Computed values

DD-RSH-CAM with spin-orbit coupling predicts that calcium ferrite-type strontium indate has a theoretical DD-RSH-CAM E_g(min. direct) − E_g(fundamental) of 0.07 eV. DD-RSH-CAM with spin-orbit coupling gives La2SiN3 in C2/m, #12 a theoretical DD-RSH-CAM E_g(min. direct) − E_g(fundamental) of 0.10 eV. DD-RSH-CAM with spin-orbit coupling predicts that Zn4CdSe5 in I-4, #82 has a theoretical DD-RSH-CAM E_g(min. direct) − E_g(fundamental) of 0.00 eV. DD-RSH-CAM with spin-orbit coupling predicts that ZnMg2Se2S in Cmc21, #36 has a theoretical DD-RSH-CAM E_g(min. direct) − E_g(fundamental) of 0.00 eV. DD-RSH-CAM gives Ca3SiO5 in P63mc a theoretical DD-RSH-CAM E_g(min. direct) − E_g(fundamental) of 0.00 eV. DD-RSH-CAM with spin-orbit coupling predicts that InZn2AgSe4 in I-42m, #121 has a theoretical DD-RSH-CAM E_g(min. direct) − E_g(fundamental) of 0.00 eV. DD-RSH-CAM with spin-orbit coupling gives aluminium tantalate in Pbcn, #60 a theoretical DD-RSH-CAM E_g(min. direct) − E_g(fundamental) of 0.03 eV. DD-RSH-CAM with spin-orbit coupling gives Al3GaN4 in Cm, #8 a theoretical DD-RSH-CAM E_g(min. direct) − E_g(fundamental) of 0.00 eV.